First-principles data

r²SCAN+rVV10, for the best-conducting or the mean polarisation predicts that Cd$_7$Sb$_2$ in #166 has a lowest plasmon resonance energy (max-conductivity or avg. polarization) of 8.81 eV.